Simulation summary

tetragonal CdSiP2 (cadmium silicon phosphide) in I-42d, No. 122, manganese dopant on a silicon site, 1 in 10 by r²SCAN (remark: doubtful) -> substitution energy 1.02 eV
BiTeCl in P63mc, sheet, 2 layers by DFT-LDA -> energy of cleavage 0.31 J/m²
orthorhombic CrIn2S4 in Imma, No. 74 by HSE -> electronic density of states near the Fermi level (within about 0.4 eV) 0.195 states/eV per atom, spin polarization near EF 9.63 %, largest atomic spin magnetic moment 3.228 μB
orthorhombic CdMgZr6 in Cmmm, No. 65 by LAK -> electronic density of states near the Fermi level (within about 0.4 eV) 0.915 states/eV per atom
tetragonal AlInZr2 in I-4m2, No. 119, (100) facet, 8.3 Å film by HSE12s -> electronic density of states near the Fermi level (within about 0.2 eV) 0.661 states/eV per atom
LaPt2Al3 in P6/mmm, neutral Pt-on-Al antisite, 36-atom cell by HSE -> electronic density of states near the Fermi level (within about 0.4 eV) 0.438 states/eV per atom
rhombohedral Bi2CdO6Pb in R3, No. 146, hydrogen dopant on an oxygen site (site 1 of 2), 1 in 24 by WC -> total magnetization of the cell 1 μB, largest atomic spin magnetic moment 0.191 μB
Hf3ZrC2N2 in C2/m, neutral Hf vacancy (next to 2 C and 4 N), 32-atom cell by r²SCAN -> mean outward NN displacement Δr around the defect 0.138 Å, max. displacement of host atoms 0.161 Å
monoclinic Br5Fr2Na3 in C2/m, No. 12 by HSE -> calculated maximum gap around the Fermi energy 4.899 eV, calculated occupied-unoccupied gap 4.899 eV
rhombohedral Mg2RhSr in R3m, No. 160, neutral rhodium on the magnesium site (site 2 of 2), 32-atom cell by r²SCAN -> electronic density of states near the Fermi level (within about 0.4 eV) 0.541 states/eV per atom
monoclinic NbS4Se2Sn2 in C2/m, No. 12 by rVV10 -> formation energy from the elements -0.58 eV atom⁻¹
trigonal La2O6U in P-3m1, No. 164, (11-20) facet, 3.9 Å film by HSE -> calculated electronic band gap 3.87 eV